DFT results

Calculations on one Cl2 molecule in carbon-doped oxide (SiCOH) with one CH3 per Si (amorphous Si$_{22}$C$_{22}$O$_{33}$H$_{66}$ model) with r2SCAN on r2SCAN+rVV10 geometries (remark: not checked against measurements; the glass is a bond-switching model; for the intact gas, which may also react with the glass) yield an insertion energy at the most favorable site (from the gas phase, negative when bound, median across 5 cells) of -0.03 eV.